First-principles data

Lu(NH$_3$)I$_3$ [Pm, monoclinic] by r2SCAN with spin-orbit coupling => valley splitting energy at the top of the valence band with the r2SCAN meta-GGA 0.000 meV